Simulation summary

Formula	Space group	Case	Theory	Result
HgMoO4	I41/a	-	rVV10	ρ 7.402 g/cm³; mean nearest-neighbor separation 1.914 angstrom; a 5.312 angstrom; c-axis length 11.46 angstrom; avg. NN distance at the Hg site (4 neighbors) 2.469 angstrom
orthorhombic Li2FeGeSe4	Pmn21, no. 31	-	PBEsol	ρ 4.166 g/cm³; mean nearest-neighbor separation 2.410 angstrom; a 7.822 angstrom; lattice parameter b 7.114 angstrom; c-axis length 6.565 angstrom; avg. NN distance at the Li site (4 neighbors) 2.528 angstrom
tetragonal Sr4CdS5	I4/mmm, no. 139	-	r2SCAN	ρ 3.935 g/cm³; mean nearest-neighbor separation 2.876 angstrom; a 4.223 angstrom; c-axis length 29.50 angstrom; avg. NN distance at the Cd site (6 neighbors) 2.916 angstrom
tetragonal FeCo5Mg2	I4/mmm, no. 139	-	PBEsol	ρ 6.858 g/cm³; mean nearest-neighbor separation 2.448 angstrom; a 3.994 angstrom; c-axis length 12.12 angstrom; avg. NN distance at the Mg site (14 neighbors) 2.748 angstrom
Al4AsSb3	Pc	-	HSE06	ρ 4.121 g/cm³; mean nearest-neighbor separation 2.565 angstrom; a 7.401 angstrom; lattice parameter b 8.555 angstrom; c-axis length 7.396 angstrom; β (conventional cell) 109.4 °
orthorhombic Ti3Ir2Cu2Al	Pmm2, no. 25	-	PBEsol	ρ 9.863 g/cm³; mean nearest-neighbor separation 2.513 angstrom; a 4.304 angstrom; lattice parameter b 4.364 angstrom; c-axis length 6.114 angstrom; avg. NN distance at the Ir site (14 neighbors) 2.814 angstrom
monoclinic Ca2Ag2ZrSe4S	Cm, no. 8	-	HSE06	ρ 5.170 g/cm³; mean nearest-neighbor separation 2.695 angstrom; a 13.24 angstrom; lattice parameter b 3.877 angstrom; c-axis length 10.36 angstrom; β (conventional cell) 117.4 °
L12 NbRu3	Pm-3m	-1.2% uniaxial strain along [110]	r2SCAN	ρ 11.36 g/cm³; mean nearest-neighbor separation 2.707 angstrom; minimum first-shell distance around Nb 2.707 angstrom; maximum first-shell Nb–neighbour separation r_max 2.742 angstrom; avg. transverse strain ε_T 0.367 %
tetragonal PbSiAs2	I-42d, no. 122	-	r2SCAN	ρ 6.344 g/cm³; mean nearest-neighbor separation 2.524 angstrom; a 6.926 angstrom; c-axis length 8.406 angstrom; avg. NN distance at the Pb site (4 neighbors) 3.041 angstrom
Dy2FeRu3Si4	C222	-	PBEsol	ρ 8.361 g/cm³; mean nearest-neighbor separation 2.469 angstrom; a 5.766 angstrom; lattice parameter b 9.512 angstrom; c-axis length 5.767 angstrom; avg. NN distance at the Fe site (4 neighbors) 2.289 angstrom
monoclinic Hf2Ag2ZnF14	C2/m, no. 12	-	HSE06	ρ 5.472 g/cm³; mean nearest-neighbor separation 2.022 angstrom; a 9.043 angstrom; lattice parameter b 6.644 angstrom; c-axis length 9.133 angstrom; β (conventional cell) 90.30 °
Cr2NbWN4	P3m1	-	r2SCAN	ρ 8.074 g/cm³; mean nearest-neighbor separation 1.915 angstrom; a 3.157 angstrom; c-axis length 10.40 angstrom; avg. NN distance at the Nb site (4 neighbors) 2.037 angstrom